Simulation summary

| Compound | System | Method | Length of the breaking Al-Cl bond in the transition state [Å] | Magnitude of the imaginary frequency at the transition state in the rigid-slab approximation [cm⁻¹] | Bader charge on the adsorbate in the transition state (net) [e] | Zero-point energy correction to the forward activation energy [eV] |
|---|---|---|---|---|---|---|
| surface reaction [Al(CH₃CH(CH₂)CH₃)Cl]_ad → [Al(CH₃CH(CH₂)CH₃)]_ad + Cl_ad on γ-TiAl(110) terminated by Al | - | rev-vdW-DF2 | 3.47 | 28 | -0.90 | 0.00 |
| the reaction Al(acac)Cl* → Al(acac)* + Cl* on Al/Ir-terminated IrAl(110) | acac: acetylacetonate | rev-vdW-DF2 | 3.18 | 20 | 0.63 | 0.00 |